Simulation summary

In4Al3N6Sb (space group R3m) was studied in PET-OMAD-S (machine-learned potential), where its enthalpy of formation equals -0.32 eV per atom. Within GGA-PBEsol, MgVCl6 (space group R-3) is found to have an enthalpy of formation of -1.37 eV per atom. CuSbN2 (space group I-42d) was studied in PET-OMAD-S (machine-learned potential), where its enthalpy of formation equals 0.49 eV per atom. Within r²SCAN, Sc3PtGa5 (space group P-62m) is found to have an enthalpy of formation of -0.88 eV per atom. SrSc2FeO6 (space group R-3) was studied in HSE, where its enthalpy of formation equals -2.67 eV per atom. Within r2SCAN+rVV10, V2Mo2SeTe7 (space group P3m1) (remark: doubtful: it includes the strain energy of another functional's geometry) is found to have an enthalpy of formation of -0.39 eV per atom. Within HSE, Sr2SnS3 (space group C2/c) is found to have an enthalpy of formation of -1.67 eV per atom. Within MACE-MPA-0 (machine-learned potential), Ba2Pd3 (space group R-3m) is found to have an enthalpy of formation of -0.44 eV per atom. Within r²SCAN, BeCu2GeS4 (space group I-4) is found to have an enthalpy of formation of -0.63 eV per atom. ZrPt2S3Se3 (space group P3m1) was studied in rev-vdW-DF2, where its enthalpy of formation equals -0.78 eV per atom. Nb3WSe6 (space group R3) was studied in GGA-PBEsol (remark: doubtful: it relaxed to a cell whose proportions differ from the given one's by over 8%), where its enthalpy of formation equals -0.58 eV per atom. CoCu2In3 (space group P-3m1) was studied in DFT-LDA (remark: doubtful: it includes the strain energy of another functional's geometry), where its enthalpy of formation equals 0.14 eV per atom. Within GAM, NiAgAl2 (space group Fm-3m) is found to have an enthalpy of formation of -0.19 eV per atom. Within TPSS, ZrSeTe (space group I2_12_12_1) (remark: doubtful: it includes the strain energy of another functional's geometry) is found to have an enthalpy of formation of -0.77 eV per atom. Ni6Al5Ge (space group Cmmm) was studied in GGA-PBEsol, where its enthalpy of formation equals -0.61 eV per atom. CaLa3Pt2Si2 (space group Cm) was studied in PET-MAD-S 1.6 (machine-learned potential), where its enthalpy of formation equals -0.99 eV per atom.